At the DFT-r2SCAN level, TiZn2Si [P4/mmm, No. 123] shows a volume of 14.0 Å³ per atom.
At the DFT-r2SCAN level, Ca2NiCuSn4 [Amm2, No. 38] shows a volume of 23.4 Å³ per atom.
According to DFT-r2SCAN, MgHfNiCu [F-43m] has a volume of 15.2 Å³ per atom.
According to DFT-r2SCAN, Y6PSe3S2 [C2/m] has a volume of 22.9 Å³ per atom.
At the DFT-r2SCAN level, ZrTa2Sn [Cmcm, No. 63] shows a volume of 20.5 Å³ per atom.
At the r²SCAN+rVV10 level, Na6BaBr8 [Fm-3m] shows a volume of 28.7 Å³ per atom.
According to r²SCAN+rVV10, Ra3MnPaS6 [R-3c, No. 167] has a volume of 27.6 Å³ per atom.
At the DFT-r2SCAN level, TlErF4 [Cmcm, No. 63] shows a volume of 19.6 Å³ per atom.